First-principles data

Q: What does ωB97X-D3(BJ) give for the protolysis of Al(CH₃CH(CH₃)O)(CH₃)₂ by HBr in the gas phase, giving Al(CH₃CH(CH₃)O)(CH₃)Br and CH₄?
A: The length of the newly formed Al–Br bond in the first product is 2.26 Å, the Mayer bond order (MBO) of the newly formed Al–Br bond in the first product is 1.13, the Hirshfeld charge of Al in the first product is 0.58 e, the newly formed H–C bond distance in product 2 is 1.10 Å and the MBO of the newly formed H–C bond in product 2 is 1.00.